crystal; system; functional; remark; ΔE_elec of reaction [eV]; free energy of reaction, ΔGr, at 200 °C and a partial pressure of 1 bar for each gas [eV]; free energy of reaction, ΔGr, at 300 °C and a partial pressure of 1 bar for each gas [eV]; free energy of reaction, ΔGr, at 400 °C and a partial pressure of 1 bar for each gas [eV]
reaction 2 MoOCl4(g) + 3/2 Si2H6(g) → Mo(s) + MoO2Cl2(g) + 3 SiCl2(g) + 9/2 H2(g); -; optB88-vdW//rev-vdW-DF2; this method missed its lab check, putting depositions too far uphill; 0.52; -2.96; -3.62; -4.27
reaction Ru(dmbd)(CO)3(g) + 17 O3(g) → Ru(s) + 6 CO2(g) + 3 CO(g) + 17 O2(g) + 5 H2O(g); dmbd: 2,3-dimethylbutadiene; RPBE//rev-vdW-DF2; this method missed its lab check, putting depositions too far uphill; -57.22; -66.05; -67.91; -69.73
the reaction 1/2 [RhCl(CO)2]2(g) → Rh(s) + 2 CO(g) + Cl(g); -; r²SCAN+rVV10//rev-vdW-DF2; this method missed its lab check, putting depositions too far uphill; 4.02; 2.34; 2.02; 1.70